First-principles data

At the HSE06-D3(BJ)//r2SCAN+rVV10 with a CCSD(T) cluster correction level, the etch step (*O)3Si(OH) + HF(g) → (*O)3SiF + H2O(g) (HF replacing OH) on amorphous SiO2 with 1.4 free OH per nm² (at the Si that starts bonded to O at 1.62, O at 1.63, O at 1.65 and O at 1.66 Å, whose 1.62 Å bond breaks, 1.45 nm² cell) (remark: r2SCAN+rVV10 missed its lab check on barriers; one patch of a glass that a learned potential made; one site of one small amorphous model; the surface is metastable, as it has a lower form) shows an activation barrier (from the adsorbed state) of 1.15 eV, a transition-state energy (relative to the separated reactants) of 0.76 eV and a reverse barrier (from the adsorbed products) of 1.18 eV.
At the ωB97M-V//r2SCAN+rVV10 level, the reaction H* + H* → H2(g) (recombinative desorption; both atoms leave one Si atom) with both atoms from the first of two neighbouring top atoms that aren't dimerised (SiH-H and SiH-H) on H/Si(001)-(2×1) with ε∥ = −3.0% (2.22 nm² simulation cell) (remark: r2SCAN+rVV10 missed its lab check on barriers) shows an activation barrier of 2.09 eV, a reverse barrier (from the adsorbed products) of 0.36 eV and an overall barrier (largest rise from any state to a later one, desorption included) of 2.09 eV.